{"formula": "Fe₃NiAsP", "sg": "Pmn2₁", "xc": "MACE-MPA-0 (machine-learned potential)", "transverse speed of sound in a polycrystal [km/s]": 2.496, "elastic Debye temperature [K]": 367.1}
{"formula": "CeAs", "sg": "Fm3̄m", "case": "neutral vacancy on the Ce sublattice, 32 atoms/cell", "xc": "DFT (r2SCAN)", "density of states within about 0.4 eV of the Fermi level [states/eV per atom]": 0.904, "spin polarisation near the Fermi level [%]": 82.02, "largest spin moment on one atom [μB]": 0.760}